crystal  symmetry  system  theory  remark  total magnetic moment per cell [μ_B]
Cs$_{2}$Sb$_{2}$Al$_{2}$O$_{7}$  P$\bar{3}$m1, trigonal  Ba-on-Cs substitution, 1 in 6  revM11  doubtful  1